First-principles data

Within MS2, a neutral germanium-site vacancy (V$_{Ge}$) (site 4 of 4) in Ge$_{2}$Si (P2$_{1}$, monoclinic) (in the silicon-rich limit, using a cell of 24 atoms) (remark: doubtful: it includes the strain energy of another functional's geometry) is found to have a defect formation energy of 3.00 eV.
Within PET-MAD-S 1.6 (machine-learned potential), a neutral gallium-site vacancy (V$_{Ga}$) (site 1 of 3) in Ba$_{4}$Ga$_{3}$Ge (Pmm2, orthorhombic) (32-atom cell, chemical potentials of the pure elements) is found to have a defect formation energy of 1.62 eV.
Within DFT-r2SCAN, a neutral francium-site vacancy (V$_{Fr}$) in FrAsSe$_{3}$ (P2$_{1}$, monoclinic) (30-atom cell, chemical potentials of the pure elements) is found to have a defect formation energy of 3.80 eV.
A neutral silicon-site vacancy (V$_{Si}$) (site 5 of 7) in Ti$_{3}$WGeSi$_{7}$ (P2, monoclinic) (36-atom cell, chemical potentials of the pure elements) was studied in DFT-HSE06 (remark: doubtful: it includes the strain energy of another functional's geometry), where its defect formation energy equals 2.37 eV.